First-principles data

[SOGGA] trigonal NbV5 (P-3m1, trigonal), (10-10) surface plane, 14.8 Å film: density of states within about 0.2 eV of the Fermi level = 1.623 states/eV per atom
[GGA-PBEsol] tetragonal Ta5Fe (P4/mmm, tetragonal): density of states within about 0.2 eV of the Fermi level = 0.831 states/eV per atom, spin polarisation near the Fermi level = 5.64 %, shear modulus (Hill average) = 70.13 GPa, Young's modulus (Hill average) = 189.8 GPa, elastic constant C11 = 306.1 GPa, elastic constant C12 = 184.3 GPa
[r²SCAN+rVV10] tetragonal Mn2ZrGe2 (I4/mmm, tetragonal), (100) surface plane, 3.8 Å film: density of states within about 0.2 eV of the Fermi level = 0.443 states/eV per atom, spin polarisation near the Fermi level = 19.93 %, largest spin moment on one atom = 4.069 μB
[r²SCAN] tetragonal VFeGa (I4mm, tetragonal), (110) surface plane, 14.1 Å film: density of states within about 0.2 eV of the Fermi level = 0.762 states/eV per atom
[HISS+SOC] orthorhombic LuAu3 (Pmmn, orthorhombic): density of states within about 0.2 eV of the Fermi level = 0.303 states/eV per atom
[GGA-PBEsol] orthorhombic palladium monosilicide: density of states within about 0.2 eV of the Fermi level = 0.238 states/eV per atom
[BEEF-vdW] orthorhombic TaRhSi (Pnma, orthorhombic), (001) surface plane, 10.9 Å film: density of states within about 0.2 eV of the Fermi level = 0.647 states/eV per atom
[r²SCAN-L] monoclinic IrNiSe4 (C2/m, monoclinic), sheet, 2 layers: density of states within about 0.2 eV of the Fermi level = 0.599 states/eV per atom
[HSE] hexagonal Ca3Sn (P63/m, hexagonal): density of states within about 0.2 eV of the Fermi level = 0.262 states/eV per atom
[BEEF-vdW] monoclinic iron chromium sulfide (C2/m, monoclinic), (001) surface plane, 15.3 Å film: density of states within about 0.2 eV of the Fermi level = 0.553 states/eV per atom, spin polarisation near the Fermi level = 44.95 %, largest spin moment on one atom = 3.241 μB
[HSE] orthorhombic Sc2TiRu3Si3 (Amm2, orthorhombic), (010) surface plane, 5.8 Å film: density of states within about 0.2 eV of the Fermi level = 0.597 states/eV per atom
[HSE] tetragonal Y3Cu (P4/mmm, tetragonal), (110) surface plane, 9.8 Å film: density of states within about 0.2 eV of the Fermi level = 1.181 states/eV per atom